Simulation summary

r²SCAN gives the recoil ejection of H2S from the surface of monolayer of MoS2, then modified (added H: 8.6 per nm²) (kick along the outward normal to the group H2S as a whole, which has 1 S-Mo bond to the surface and whose S lies 0.66 Å below the highest atom, 1.40 nm² cell at 0 K) a pre-recoil S–Mo bond distance between the kicked species and the surface of 2.76 angstrom, a mean sulfur-hydrogen bond length within the group before the kick of 1.38 angstrom, a Σq_Bader of the group before the kick of 0.09 e, a net atomic charge from Bader analysis of the S atom about to be kicked of -0.10 e and an average Bader charge on the bonded Mo neighbours prior to recoil of 1.04 e.